DFT results

| crystal | symmetry | system | method | remark | result | measured |
|---|---|---|---|---|---|---|
| rhombohedral Pb₄CdS₃Se₂ | R3m, no. 160 | - | DFT (r2SCAN) | - | calculated Eg 0.83 eV | - |
| cubic TiV₂Ru (110) | F-43m, no. 216 | 10.6 Å thick | DFT (r2SCAN) | - | density of states within about 0.2 eV of the Fermi energy 1.141 states/eV per atom | - |
| orthorhombic CaAgSb (010) | Pnma, no. 62 | 4.6 Å thick | hybrid DFT (HSE06) | - | electron affinity 3.12 eV | - |
| trigonal Mg₃Y₃AuCu₂ | P31m, no. 157 | neutral Au_Cu center, 27-atom supercell, elemental reference states | DFT (PBEsol) | - | formation enthalpy -1.56 eV | - |
| orthorhombic Hf₂Ni₂GaBi | Fdd2, no. 43 | As_Bi center, 1 out of 4 | hybrid DFT (HSE06) | - | calculated widest band gap in the vicinity of the Fermi level 0.523 eV; calculated energy gap between occupied and unoccupied states 0.523 eV | - |
| GaPSSe3 | P1 | Te substituting for S, 1 in 6 | MACE-MPA-0 (machine-learned potential) | - | energy of substitution 0.58 eV | - |
| monoclinic MoTlOI₄ | C2, no. 5 | 2D sheet, 1-layer slab | TASK | not the ground state | electron affinity 5.09 eV | - |
| rhombohedral NiPtO₃ | R-3, no. 148 | - | AM05 | not the ground state | largest on-site spin moment 1.453 μB | - |
| Fe2PtNi | I4/mmm | - | DFT (r2SCAN) | - | lattice parameter a 3.689 angstrom; unit cell dimension c 7.400 angstrom | - |
| V2ZnN | P63/mmc | (10-10) surface, 12.4 Å film | r2SCAN+rVV10 | - | surface formation energy 2.90 J/m2 | - |
| tetragonal Ag₁₅In₄Sb | P4/mmm, no. 123 | neutral V_In center (site 2 of 2), 40-atom supercell, elemental reference states | DFT (PBEsol) | - | formation enthalpy 1.10 eV | - |
| Fe2Co2Ni | I4mm | (100) surface, 6.1 Å film | HSEsol | - | calculated Eg 0.00 eV | - |
| rhombohedral rubidium chloride (RbCl) | R3m, no. 160 | Br_Cl center (site 2 of 2), 1 out of 14 | MACE-MPA-0 (machine-learned potential) | - | energy of substitution 0.34 eV | - |
| monoclinic Sr₆Hg₄Sn₃Ge | C2, no. 5 | - | PET-MAD-S 1.6 (machine-learned potential) | - | volume per atom 31.9 Å^3/atom | - |
| orthorhombic RaAg₂SnS₄ | I222, no. 23 | - | SCAN | - | calculated direct band gap 1.583 eV | - |
| Zr2RuGa3 | P63/mmc | - | PET-OMat-S (machine-learned potential) | without LO-TO splitting | highest-frequency Γ mode without LO–TO splitting 298 cm-1 | - |
| monoclinic HfTi₃VN₅ | Cm, no. 8 | neutral Hᵢ center, 30-atom supercell, elemental reference states | PET-OMat-S (machine-learned potential) | - | formation enthalpy 2.00 eV | - |
| trigonal Ti₂Si₂MoC₅ | P3m1, no. 156 | Pt_Ti center (site 1 of 2), 1 out of 8 | WC | - | density of states within about 0.4 eV of the Fermi energy 0.276 states/eV per atom | - |
| rhombohedral Ba₅La₃S₈ | R-3m, no. 166 | Cs_Ba center (site 2 of 3), 1 out of 10 | hybrid DFT (HSE06) | doubtful: it includes the strain energy of another functional's geometry | energy of substitution 1.91 eV | - |
| monoclinic Co₂Au₁₀In₃Sn | Cm, no. 8 | - | PET-OMat-S (machine-learned potential) | - | bulk modulus B 99 GPa | - |
| tetragonal beryllium selenide (BeSe) | P4/nmm, no. 129 | neutral V_Be center, periodic cell with 64 atoms | HSE06+D3(BJ) | - | calculated widest band gap in the vicinity of the Fermi level 2.912 eV; largest on-site spin moment 0.174 μB | undoped BeSe (F-43m): band gap = 4.2 eV |
| Zr2PtPdGa2 | P-6m2 | (11-20) surface, 8.9 Å film | hybrid DFT (HSE06) | doubtful: it includes the strain energy of another functional's geometry | surface formation energy 1.92 J/m2 | - |
| cubic Mg₂NiAg | Fm-3m, no. 225 | neutral V_Ni center, 32-atom supercell, elemental reference states | MS-PBEl | - | formation enthalpy 0.13 eV | - |
| monoclinic Co₆NiSi₇ | C2/m, no. 12 | neutral V_Co center (site 2 of 3), periodic cell with 28 atoms | DFT (r2SCAN) | - | density of states within about 0.4 eV of the Fermi energy 0.370 states/eV per atom; spin polarisation near the Fermi level -20.17 %; total spin moment per cell 5.781 μB; largest on-site spin moment 0.989 μB | - |
| tetragonal Ti₂ZnAl | P4/mmm, no. 123 | neutral V_Al center, periodic cell with 32 atoms | OFR2 | - | density of states within about 0.4 eV of the Fermi energy 0.972 states/eV per atom | - |
| tetragonal copper iron diselenide (CuFeSe₂) | P-42m, no. 111 | Cd_Cu center (6-fold site), 1 out of 8 | DFT (r2SCAN) | - | calculated widest band gap in the vicinity of the Fermi level 0.298 eV; calculated energy gap between occupied and unoccupied states 0.000 eV | - |
| La2Pd4AgSi3 | P-4m2 | Sb substituting for Si (4-fold site), 1 in 12 | hybrid DFT (HSE06) | - | energy of substitution -0.92 eV | - |
| orthorhombic Sr₅Ag₂Zn | Fmmm, no. 69 | Y_Sr center (9-fold site), 1 out of 20 | TM | - | density of states within about 0.4 eV of the Fermi energy 0.861 states/eV per atom | - |
| orthorhombic RuPdGaAl | Pmmm, no. 47 | neutral Ru_Al center, 32-atom supercell, elemental reference states | DFT (r2SCAN) | - | formation enthalpy 3.32 eV | - |
| paramontroseite VO2 | Pnma | La substituting for V, 1 in 8 | DFT (r2SCAN) | - | density of states within about 0.4 eV of the Fermi energy 0.195 states/eV per atom; spin polarisation near the Fermi level 96.56 %; total spin moment per cell 6 μB; largest on-site spin moment 1.382 μB | - |
| Sr3LaPt8 | Cm | neutral Pt vacancy (site 1 of 4), 36-atom cell, from the pure elements | DFT (r2SCAN) | - | formation enthalpy 2.24 eV | - |
| monoclinic CdSnGe₂O₆ (001) | C2/c, no. 15 | 5.3 Å thick | DFT (r2SCAN) | - | calculated direct band gap 2.683 eV | - |